DFT results

Pb2Hf2P3Cl3 (P-6m2) by r²SCAN+SOC => formation energy -0.70 eV per atom
ordered Sn0.5Ge0.5Se (P4/mmm) by rSCAN => volume 24.8 Å³ per atom